Calculated properties

Calculations on a freestanding (001)-oriented monoclinic ZrO2 (P21/c) thin film with a thickness of 6 cation layers (2×1 in-plane supercell, bare slab, 1 Ba replacing Zr plus 1 O vacancy in a 54 Å² cell, dopants in the film's middle layers) with PBEsol on r2SCAN+rVV10 geometries (remark: not checked against measurements; the doped film is only metastable) yield a Ba solution energy with rock-salt BaO as the Ba source and monoclinic ZrO2 as the sink of 1.185 eV per Ba and an absolute change in vacuum-level offset upon doping of 0.59 eV.

Calculations on an adatom of silicon on the C11b-phase MoSi2(110) surface terminated by both Mo and Si atoms (ideal truncation of the bulk crystal) with r2SCAN + transition-state theory with r2SCAN vibrations (remark: this method missed its lab check on pure metals' adatoms; this ideal face wouldn't be stable in equilibrium) yield a log10 of the [-110]-direction defect diffusion coefficient in cm²/s at 300 °C of -9.1.

Calculations on a polar Pca2_1 Hf0.5Zr0.5O2(001) slab between the Ta faces of two TaN(111) electrodes shorted together (8 cation planes thick, ordered alloy, rock-salt TaN strained to fit the film, abrupt single-domain model, polarization counted from cubic fluorite, with 1/2 O removed and 1/2 F added for each outermost cation at its top interface, polarized away from the top interface) with PBEsol on r2SCAN+rVV10 geometries (remark: the same calculation in HSE06 missed its lab check) yield an electron barrier height for polarization directed away from the interface of 0.99 eV, an electron SBH at the interface on the head side of the polarization vector of 1.50 eV, a hole Schottky barrier height with polarization pointing away from the interface of 3.07 eV and a p-type SBH (polarization into the interface) of 2.56 eV.

With optB88-vdW//rev-vdW-DF2, we obtain for HCl on the Si-terminated IrSi(011) surface (axes b < a < c) with a precoverage of 10.2 P per nm² (surface cell area 1.57 nm²) (remark: the same calculation in rev-vdW-DF2 missed its lab check on clean surfaces) an adsorption energy ΔE_ads (exothermic negative) of -0.30 eV and an adsorption energy penalty vs. the clean surface (positive = weaker binding) of 0.07 eV.

With r2SCAN, we obtain for an O atom (bonded to 4 Zn at 2.01 to 2.06 Å) in amorphous GaZnO_x (Ga/Zn = 1/5) (sample 4, generated by quenching, no defect introduced) (remark: such values missed their lab check; a learned potential made the glass) a ¹⁷O QCC (C_Q) of -1.93 MHz and an asymmetry parameter of the nuclear quadrupole interaction of 0.66.

Calculations on a free-standing (0001) nanofilm (thickness 0.22 nm) of tantalum disilicide (TaSi2) (P6_222) (1 monolayer, 300 K, transport along [10-10]) with RPBE on rescaled r2SCAN geometries (remark: not checked against measurements; the relaxation wasn't fully converged) yield a G_ball/W of 5.70 G₀/nm, a ballistic Landauer conductance per cross-sectional area G/A of 2.00 ×10¹⁵ S/m², a ballistic conductance per area normalized to the bulk value of 5.67, an electrical conductivity normalized to the bulk value for the same constant relaxation time of 8.93 and a majority-spin fraction of the ballistic conductance of 50 %.

Calculations on the elementary step Me-amd* → CH3NC(CH3)NCH2* + H* on Cu(111) (Me-amd: N,N'-dimethylacetamidinate) with harmonic transition-state theory on optB88-vdW//rev-vdW-DF2 (remark: the same calculation in rev-vdW-DF2 missed its lab check on barriers) yield a log10 k_fwd (s⁻¹) at 200 °C of 0.6, a log10 k_fwd (s⁻¹) at 300 °C of 2.7, a log10 k_fwd (s⁻¹) at 400 °C of 4.2 and a log10 of the reverse rate coefficient in s⁻¹ per surface site at 300 °C, for unit coverages of the reacting species of 8.1.

Calculations on the (N_O–Ta_Hf) defect complex in HZO (HfZrO4) (Pc) (polar orthorhombic phase, Hf and Zr in alternate (001) planes, charge -1, spin 1/2, on the O site with 2 Hf and 2 Zr at a mean 2.19 Å, about C1 symmetry, nucleus: Zr with 6 O at 2.07 to 2.28 Å and 1 N at 2.09 Å, 3.42 Å from the atom with the most spin) with HSE06 (remark: hardly checked against measurements for such a metal; the isotropic part is numerically unsure by about 3 MHz; the isotropic part lacks core polarization) yield a ⁹¹Zr isotropic hyperfine coupling constant of -7.88 MHz.

With r2SCAN+rVV10, we obtain for one S atom on free-standing graphene with a 21.8° tilt boundary of pentagons and heptagons (remark: r2SCAN+rVV10 missed the one such barrier measured; bonds of the sheet break open) a TS energy for crossing the sheet (free-atom reference) of 4.24 eV and an energy at the transition state for passing through, with respect to adsorption on the pristine sheet of 4.81 eV.

With HSE06, we obtain for Hg_Ga in monoclinic gallium oxide (charge 0, spin 1/2, on the Ga site with 6 O at a mean 2.00 Å, about C1 symmetry, nucleus: O with 2 Ga at 1.84 to 1.95 Å and 1 Hg at 2.14 Å, 2.14 Å from the atom with the most spin) a site-projected net spin of p character (PAW sphere) of 0.205 electrons.

With PBE0-D3(BJ) on r2SCAN+rVV10 geometries, we obtain for the reaction Si-CH3 + H2S → Si-SH + CH4 of one molecule with one Si-CH3 bond in organosilicate glass (SiCOH) with one methyl group to each Si (modelled as Si22C22O33H66) (at one 1.85 Å bond picked as typical, with the attacked Si bonded to 3 O and 1 C, and the leaving C to 3 H and 1 Si at angles of 110°, 111° and 112° to the bond) (remark: not checked against measurements; the glass is a bond-switching model) a ΔE(free molecule + empty glass → pre-reaction complex) of -0.44 eV.

With rev-vdW-DF2, we obtain for an ordered monolayer of C6H6O (R-OH → RO* + H*, R = phenyl, H* on a surface anion) on bare wurtzite ZnO(10-10) (2.39 molecules per nm², 2 per cell) (remark: not checked against measurements) a reaction energy per molecule relative to the uncoated surface and gas-phase molecules (negative = favorable) of -2.08 eV and a ΔE_rxn per unit area (vs uncoated surface + gas, negative if exothermic) of -5.0 eV/nm².